W incorporated on the Nb sublattice (WNb) in NbAu$_2$ (P6/mmm) (1 out of 9) was studied in r2SCAN+rVV10 (remark: doubtful), where its substitutional energy equals 2.11 eV.